Calculated properties

[GGA-PBEsol] Na2MgC2O6 [R-3], Ga substituting for C, 1 in 8: ΔE_sub = 3.15 eV
[r2SCAN+SOC] Hf4RhAu [P4/mmm], Y substituting for Hf (13-fold site), 1 in 16 (remark: doubtful: it includes the strain energy of another functional's geometry): ΔE_sub = 0.89 eV
[HSE] chalcopyrite MgSiAs2 [I-42d], Au substituting for Si, 1 in 8 (remark: doubtful: it includes the strain energy of another functional's geometry): ΔE_sub = 2.95 eV
[PET-MAD-S 1.6 (machine-learned potential)] S3Zr2 [P-31c, #163], tantalum dopant on a zirconium site (site 2 of 3), 1/16 substitution: ΔE_sub = 2.06 eV
[GGA-PBEsol] Ag2AlCuSc4 [R-3m, #166], magnesium dopant on a silver site, 1/8 substitution: ΔE_sub = 0.54 eV
[r²SCAN] CoFe3Nb2 [P6_3/mmc, #194], aluminum dopant on an iron site, 1/18 substitution: ΔE_sub = -0.99 eV
[HSE] Ga6P5Sb [P3m1], Zn substituting for Ga (site 3 of 6), 1 in 18: ΔE_sub = 0.50 eV
[r²SCAN] A15 AlNb3, gold dopant on a niobium site, 1/24 substitution: ΔE_sub = -0.66 eV
[SevenNet-l3i5 (machine-learned potential)] CNSiTi3 [P-3m1, #164], germanium dopant on a carbon site, 1/8 substitution: ΔE_sub = 2.83 eV
[WC] G-phase Al12Mn, rhenium dopant on a manganese site, 1/4 substitution (remark: doubtful: it includes the strain energy of another functional's geometry): ΔE_sub = -0.34 eV
[SevenNet-0 (machine-learned potential)] ordered In0.625Ga0.375Se0.5S0.5 [P1, #1], bromine dopant on a selenium site (site 2 of 4), 1/8 substitution (remark: doubtful: it includes the strain energy of another functional's geometry): ΔE_sub = -0.04 eV
[GGA-PBEsol] In2OSc6 [Fm-3m, #225], silicon dopant on an indium site, 1/8 substitution: ΔE_sub = -0.16 eV